Simulation summary

[DFT (r2SCAN)] GeC2Sn3Si2 (P1): ΔE_mix vs. Cm Ge3Sn3Si2 and Cm C3Sn3Si2 = 31.27 meV/atom
[hybrid DFT (HSE06)] Ge2CSn3Si2 (Cm) (remark: doubtful: it includes the strain energy of another functional's geometry): ΔE_mix vs. Cm Ge3Sn3Si2 and Cm C3Sn3Si2 = 59.94 meV/atom